Simulation summary

PET-MAD, on structures that it relaxed and DFT didn't gives the (10-10) surface of MgCu2 (P63/mmc) (remark: on (10−10), O next to Mg, H to Cu) a barrier to splitting adsorbed H2O by a learned potential, which relaxed the structures of 0.37 eV and a transition-state energy for splitting H2O by a learned potential, which relaxed the structures of -0.50 eV.